Crystal  Symmetry  Case  Theory  Electron work function [eV]  measured
indium tantalum selenide InTaSe₂  No. 187  (10-10) surface plane, terminated by Ta over InSe₂  DFT (r2SCAN)  4.46  -
NbCrP  Pnma  (210) surface, ending in P over Nb  DFT (r2SCAN)  4.38  -
NiSi₃P₃(100) surface  No. 4  terminated by SiP over Si  DFT (r2SCAN)  5.20  -
Sr-Hg compound Sr₃Hg₂  No. 127  (110) surface plane, terminated by Sr over Sr₂Hg₂  DFT (r2SCAN)  2.59  -
PtSi  P4/nmm  (100) surface, ending in PtSi over PtSi  DFT (r2SCAN)  5.07  PtSi (Pnma): work function = 5.4 eV (approximate mid-value of reported values)
thorium nickel silicide ThNi₂Si₂  No. 139  (103) surface plane, terminated by Ni over Si  DFT (r2SCAN)  3.93  -
Tb-Mn-Al compound TbMn₄Al₈  No. 139  (100) surface plane, terminated by TbAl₄ over Al  DFT (r2SCAN)  4.20  -
praseodymium ytterbium selenide PrYbSe₃  No. 63  (021) surface plane, terminated by half a plane of Yb over Se  r2SCAN+rVV10  6.12  -
Co-Ir compound Co₅Ir  No. 12  (310) surface plane, terminated by Co₅Ir over Co₅Ir  DFT (r2SCAN)  4.99  -
Sc5NiZn4  P4/mmm  (105) surface, ending in Sc5NiZn4 over Sc5NiZn4  DFT (r2SCAN)  3.83  -
Ni2Si3  P63/mmc  (10-13) surface, ending in Ni over NiSi  DFT (r2SCAN)  4.51  -
Y₂MoCrSi₂C(20-1) surface  No. 8  terminated by half a plane of Y over C  DFT (r2SCAN)  3.06  -